DFT-r2SCAN predicts that NpCu4Al8 (I4/mmm) (ε_biax = +4.5% in the (001) plane) has a volume of 16.0 Å³/atom. DFT-HSE06 gives La2Rh4FeSb3 (P-4m2) an energy of formation of -1.00 eV/atom. DFT-r2SCAN gives Sn5S2Se2Te (R3m) (+0.8% biaxial strain in the (10-10) plane) a volume of 27.9 Å³/atom. PET-OMat-S (machine-learned potential) gives Ga5NAs4 (Imm2) a shear modulus (Hill average) of 42.00 GPa, a Young's modulus (Hill average) of 104.5 GPa, a Poisson's ratio (Hill average) of 0.244, a Vickers hardness (empirical estimate) of 6.342 GPa, a longitudinal speed of sound in a polycrystal of 4.853 km/s and a transverse speed of sound in a polycrystal of 2.824 km/s. DFT-PBEsol predicts that RhCo3Ni2Pt6 (I4/mmm) has an elastic constant C13 of 190.6 GPa, an elastic constant C33 of 349.6 GPa, an elastic constant C44 of 143.1 GPa, a largest spin moment on one atom of 1.887 μB, a Poisson's ratio (Hill average) of 0.299 and a longitudinal speed of sound in a polycrystal of 5.027 km/s. vdW-DF2 gives RhTeBr (P3m1) a volume of 28.3 Å³/atom. DFT-r2SCAN gives Ti3NbFe2 (P4/mmm) a bulk modulus of 176 GPa. DFT-HSE06 gives Ti2W3O12 (Pbcn) (on the lattice of In2W3O12) a largest spin moment on one atom of 0.759 μB. DFT-HSE06 gives Sc2Ni9Ga (P4/mmm) a net moment of 0.25 μB/atom. DFT (LDA) predicts that TiCo5 (F-43m) (ε_biax = +0.75% in the (001) plane) has an energy relative to the unstrained cell of 1.385 meV/atom and a mean in-plane stress, positive in tension of 2.612 GPa. r2SCAN+rVV10 gives BaSrTl4Se4 (P2/m) (lattice fixed to that of BaSrTl4S4) a hole mass (harmonic mean over directions) of 0.287 m_e. DFT-HSE06 predicts that MnTcF6 (Fm-3m) (alternating spin-up and spin-down (001) planes) has a calculated band gap of 3.52 eV. v2-sregTM predicts that HfCuIn (P-62m) has a density of states within about 0.2 eV of the Fermi level of 0.332 states/eV per atom. DFT-PBEsol gives Sr2CuPd3P4 (P-4m2) (+1.5% biaxial strain in the (001) plane) (remark: doubtful) a density of states within about 0.2 eV of the Fermi level of 0.375 states/eV per atom and an energy relative to the unstrained cell of 3.661 meV/atom. PET-OMAD-S+D3(BJ) (machine-learned potential) predicts that C7H3IN4 (P21) (at p = 3 GPa) (remark: without LO-TO splitting) has a top optical phonon of 3143 cm-1. PET-OMAD-S (machine-learned potential) predicts that RbMgSb (P4/nmm) has an energy of formation of -0.59 eV/atom. DFT-PBEsol predicts that La5Ga2Sn (I4/mcm) has a volume of 29.3 Å³/atom. rev-vdW-DF2 gives C3BrN (P21/m) (at p = 4 GPa) a volume of 14.9 Å³/atom. SevenNet-l3i5 (machine-learned potential) gives KBiRu2O6 (P4/mmm) a bulk modulus of 180 GPa. DFT-r2SCAN gives LaLuP2 (P4/mmm) an energy of formation of -1.71 eV/atom. DFT-r2SCAN predicts that Na2In2S3Te (C2) has a volume of 28.8 Å³/atom. B3LYP gives AlIn2GaP3Sb (Pm) (+1.6% biaxial strain in the (001) plane, other dimensions held) a calculated smallest direct gap of 1.391 eV. DFT-r2SCAN gives RhPt3 (Pm-3m) a lattice constant a of 3.906 Å, a density of 19.18 g/cm³, a mean distance to the nearest neighbour of 2.762 Å, a shortest distance from Pt to its first shell of neighbours of 2.762 Å and a longest distance from Pt to its first shell of neighbours of 2.762 Å. DFT-r2SCAN predicts that Ag2Co5Cu (Cmmm) has a density of states within about 0.2 eV of the Fermi level of 0.581 states/eV per atom, a spin polarisation near the Fermi level of -55.31 %, a largest spin moment on one atom of 2.004 μB and an orbital moment of the most magnetic element of 0.087 μB.